Within r²SCAN shifted to the HSE06 gap, Ca$_2$(Se$_2$O$_5$)(SeO$_3$) (P$\bar{1}$, No. 2) is found to have an onset of direct absorption at 1 per μm of 5.04 eV, a calculated onset above band gap of 0.11 eV, an onset of direct absorption at 10 per μm of 5.10 eV, a direct absorption at 589 nm of 0.00 per μm and an efficiency of an ideal solar cell 0.5 μm thick by direct absorption of 0.0 %.

Within r²SCAN+rVV10 shifted to the HSE06 gap, Rb$_4$InBr$_5$ (rubidium indium bromide) (I4, No. 79) is found to have an onset of direct absorption at 1 per μm of 3.92 eV, a calculated onset above band gap of 0.02 eV, an onset of direct absorption at 10 per μm of 3.92 eV, a direct absorption at 589 nm of 0.00 per μm and an efficiency of an ideal solar cell 0.5 μm thick by direct absorption of 0.1 %.